DFT results

ZrNbGe [P4/nmm] was studied in DFT-r2SCAN, where its crystallographic density D_x equals 7.60 g/cm^3, its ΔE vs. competing phases equals 12 meV atom⁻¹, its cohesive energy equals 6.09 eV/atom and its N(E_F) equals 0.41 per eV per atom.